Simulation summary

isolated Mn adatom on Cu(100)
functional: transition-state theory on PBEsol with r²SCAN+rVV10's prefactor
remark: the same calculation in r2SCAN+rVV10 missed its lab check on barriers
rate per path of hopping in the easiest direction (25 °C): 11000 s⁻¹
rate per path of hopping in the easiest direction (100 °C): 570000 s⁻¹
rate per path of hopping in the easiest direction (250 °C): 5e+07 s⁻¹
rate per path of hopping in the easiest direction (400 °C): 5.9e+08 s⁻¹